DFT results

compound & symmetry & case & functional & remark & result \\
\hline
SnGeSb$_4$Te$_8$ & Cm & uniaxial [001] strain of -2% & DFT-PBE & - & E$_{strain}$ 3.091 meV atom⁻¹; uniaxial stress (tension positive) -1.554 GPa \\
TaVO5 & Pnma & -2.4% biaxial strain in the (001) plane & DFT-PBEsol & - & E$_{strain}$ 10.15 meV atom⁻¹; average in-plane stress (tensile positive) -3.926 GPa \\
Sc$_2$InAlN$_4$ & P2/m & uniaxial [001] strain of +1.5% & DFT-PBE & - & E$_{strain}$ 2.493 meV atom⁻¹; uniaxial stress (tension positive) 4.831 GPa \\
Mg$_7$SiN$_6$ & Ibam & (001) in-plane biaxial strain of +1.6% & DFT-PBE & - & E$_{strain}$ 4.331 meV atom⁻¹; average in-plane stress (tensile positive) 3.783 GPa \\
cubic GeSe & - & (001) in-plane biaxial strain of +3%, no out-of-plane cell relaxation & MS2 & - & E$_{strain}$ 19.74 meV atom⁻¹; average in-plane stress (tensile positive) 4.708 GPa \\
Sr3HfTiO7 & I4mm & +1.5% uniaxial strain along [001] & MACE-MPA-0 (machine-learned potential) & - & E$_{strain}$ 1.969 meV atom⁻¹; uniaxial stress (tension positive) 2.920 GPa \\
YAg$_4$In & F-43m & (001) in-plane biaxial strain of -1% & DFT (LDA) & - & E$_{strain}$ 1.839 meV atom⁻¹; average in-plane stress (tensile positive) -1.585 GPa \\
K$_6$Si$_2$O$_7$ & P2$_1$/c & +2.4% [010] uniaxial strain, lateral dimensions fixed & PET-OMAD-S (machine-learned potential) & - & E$_{strain}$ 2.310 meV atom⁻¹; uniaxial stress (tension positive) 1.769 GPa \\
orthorhombic tridymite (SiO$_2$) & C222$_1$ & +4.5% [010] uniaxial strain, lateral dimensions fixed & Tersoff (force field) & - & E$_{strain}$ 13.36 meV atom⁻¹; uniaxial stress (tension positive) 6.037 GPa \\
InGa$_3$Al$_2$P$_6$ & Cm & (100) in-plane biaxial strain of +2.4% & PET-OMAD-S (machine-learned potential) & - & E$_{strain}$ 12.30 meV atom⁻¹; average in-plane stress (tensile positive) 3.725 GPa \\
InGaZnO$_4$ & R3m & (0001) in-plane biaxial strain of +2% & CHGNet 0.3.0 (machine-learned potential) & - & E$_{strain}$ 5.892 meV atom⁻¹; average in-plane stress (tensile positive) 3.617 GPa \\
ZrWC$_2$ & P-6m2 & +2.4% [1-100] uniaxial strain, lateral dimensions fixed & SevenNet-0 (machine-learned potential) & - & E$_{strain}$ 6.712 meV atom⁻¹; uniaxial stress (tension positive) 7.685 GPa \\
CoCu$_3$Al$_3$ & R3m & (0001) in-plane biaxial strain of +1.2% & EAM (force field) & doubtful: it relaxed to a cell whose proportions differ from the given one's by over 8% & E$_{strain}$ 1.943 meV atom⁻¹; average in-plane stress (tensile positive) 1.857 GPa \\
Pb$_3$ZrTi$_2$O$_9$ & Pm & uniaxial [001] strain of +1.6% & DFT-PBEsol & - & E$_{strain}$ 1.393 meV atom⁻¹; uniaxial stress (tension positive) 2.042 GPa \\
CuPt-ordered Ga$_{0.5}$Al$_{0.5}$As & - & uniaxial [0001] strain of -3% & GFN1-xTB (tight binding) & - & E$_{strain}$ 6.127 meV atom⁻¹; uniaxial stress (tension positive) -2.852 GPa \\
D019 Ti$_3$Al & - & (0001) in-plane biaxial strain of -2.25% & EAM (force field) & - & E$_{strain}$ 14.30 meV atom⁻¹; average in-plane stress (tensile positive) -6.270 GPa \\